Calculated properties

Crystal & Case & Method & Outward normal displacement Δz of MoCl$_{2}$ at 14.8 fs [angstrom] & Outward normal displacement Δz of MoCl$_{2}$ at 30.71 fs [angstrom] & Outward normal displacement Δz of MoCl$_{2}$ at 49.44 fs [angstrom] & Outward normal displacement Δz of MoCl$_{2}$ at 72.46 fs [angstrom] & Outward normal displacement Δz of MoCl$_{2}$ at 97.45 fs [angstrom] & Outward normal displacement Δz of MoCl$_{2}$ at 125.57 fs [angstrom] \\
\hline
single layer of MoS$_{2}$, modified by S→Cl substitution at 2.9 per nm² & recoil ejection of MoCl2 from the surface, MoCl$_{2}$ (bridging ligands included) given a 13.12 eV kick normal to and out of the surface, 4 Mo-S and 4 Cl-Mo bonds to the surface, Mo lying 1.90 Å below the top atom, 1.40 nm² lateral cell, 0 K, one MD run & r²SCAN molecular dynamics & 0.550 & 1.05 & 1.53 & 2.06 & 2.57 & 3.06 \\